Within HSE06 on r2SCAN geometries, an O atom (bonded to 1 In and 2 Ga at 1.86 to 2.23 Å) in low-density amorphous InGaZnO4 (4.75 g/cm³) (quenched, defect-free, sample ID 3) (remark: such values missed their lab check; a learned potential made the glass) is found to have a ¹⁷O quadrupolar coupling constant C_Q of 5.99 MHz.